Computed values

Calculations on Cr2B3 in No. 63 with r²SCAN yield a net magnetization of 0.00 μB per atom.
Calculations on Ni3Ga3Si4 in No. 229 with r²SCAN yield a net magnetization of 0.00 μB per atom.
With r²SCAN, we obtain for SrCdSbH in No. 156 a net magnetization of 0.00 μB per atom.
With r²SCAN, we obtain for PbZrO3 in Amm2 a net magnetization of 0.00 μB per atom.
Calculations on NaSrMoN3 in No. 33 with r²SCAN yield a net magnetization of 0.00 μB per atom.
With r²SCAN+rVV10, we obtain for Ca3Cu2Be2As4 in P-3m1 a net magnetization of 0.00 μB per atom.
Calculations on TiO2 in No. 14 with r²SCAN yield a net magnetization of 0.00 μB per atom.
With r²SCAN+U, we obtain for ZnMnO2 in Pmc21 a net magnetization of 0.00 μB per atom.
Calculations on ZnIBr in No. 12 with r²SCAN yield a net magnetization of 0.00 μB per atom.
Calculations on pyrite-type CoPS with r²SCAN yield a net magnetization of 0.00 μB per atom.
With r²SCAN, we obtain for Li4Mg2AlSi in P-4m2 a net magnetization of 0.00 μB per atom.
Calculations on Na2(ClO4)Cl in No. 129 with r²SCAN yield a net magnetization of 0.00 μB per atom.
With HSE, we obtain for Sr3AsCl3 in No. 221 a net magnetization of 0.00 μB per atom.
Calculations on MgAl2Si2 in No. 122 with r²SCAN yield a net magnetization of 0.00 μB per atom.
With r²SCAN, we obtain for Tl4Al3Ge3O12Cl in No. 143 a net magnetization of 0.00 μB per atom.
Calculations on BiBO3 in R3m with r²SCAN yield a net magnetization of 0.00 μB per atom.
With r²SCAN+rVV10, we obtain for Pb2(PF6)F3 in No. 150 a net magnetization of 0.00 μB per atom.
Calculations on Ca2AlSi3H2 in P-4m2 with r²SCAN yield a net magnetization of 0.00 μB per atom.
Calculations on KHCO3 in No. 14 with r²SCAN+rVV10 yield a net magnetization of 0.00 μB per atom.
With GGA-PBEsol, we obtain for MgRh4Ir4 in No. 139 a net magnetization of 0.00 μB per atom.
Calculations on ScMgSi in No. 189 with r²SCAN yield a net magnetization of 0.29 μB per atom.
With r²SCAN, we obtain for Hf2TiN in No. 38 a net magnetization of 0.00 μB per atom.
Calculations on AgCdBr3 in No. 161 with HSE yield a net magnetization of 0.00 μB per atom.
Calculations on cubic Cs3Sb in Fm-3m with HSE yield a net magnetization of 0.00 μB per atom.
With r²SCAN+rVV10, we obtain for CaSnS2 in No. 129 a net magnetization of 0.00 μB per atom.
Calculations on RbBi in No. 51 with vdW-DF-cx yield a net magnetization of 0.00 μB per atom.
With r²SCAN, we obtain for LiYbAlF6 in No. 163 a net magnetization of 0.00 μB per atom.
Calculations on WCoB in No. 62 with r²SCAN yield a net magnetization of 0.00 μB per atom.
With r²SCAN, we obtain for ZrMoGe in No. 139 a net magnetization of 0.00 μB per atom.
Calculations on NbO2I in No. 40 with r²SCAN+rVV10 yield a net magnetization of 0.00 μB per atom.
With r²SCAN, we obtain for tetragonal LiYF4 a net magnetization of 0.00 μB per atom.
Calculations on MnAlSi in No. 107 with r²SCAN yield a net magnetization of 0.00 μB per atom.